Simulation summary

crystal; symmetry; system; method; remark; E_surf [J/m²]
AlInCu2Te4 (100) surface; I-42m, no. 121; 12.2 Å thick; optPBE-vdW; doubtful: it includes the strain energy of another functional's geometry; 0.52